Computed values

crystal & system & functional & remark & energy relative to the polar Pca21 phase [meV per formula unit] \\
\hline
monoclinic (P21/c) ZrO2 with Dy on 6.25% of the cation sites and compensating vacancies on 1.56% of the O sites & stress-free, one quasi-random Zr30Dy2O63 cell & HSE06 on r2SCAN+rVV10 geometries & not checked against measurements & -55.6 \\
monoclinic (P21/c) ZrO2 where Al and Ga occupy 3.12% and 3.12% of the cation sites and compensating vacancies occupy 1.56% of the O sites & zero external stress, random alloy modelled by one Zr30AlGaO63 SQS & r²SCAN & not checked against measurements & -46.8 \\
Hf0.5Zr0.5O2:N in the monoclinic P21/c phase, N on 3.12% of the anion sublattice, compensating V_O on 1.56% of sites & zero external stress, random alloy modelled by one Hf16Zr16O61N2 SQS & GGA-PBEsol & not checked against measurements & -64.0 \\
monoclinic (P21/c) ZrO2 with Al on 12.5% of the cation sites, Ge on 6.25% of the cation sites and compensating vacancies on 3.12% of the O sites & stress-free, one quasi-random Zr26Al4Ge2O62 cell & r²SCAN & not checked against measurements; the polar phase is strongly distorted & -84.5 \\